DFT results

According to DFT-r2SCAN, HfMoN2 (P-6m2) (-1% biaxial strain in the (0001) plane) has a volume per atom of 10.7 Å³ per atom.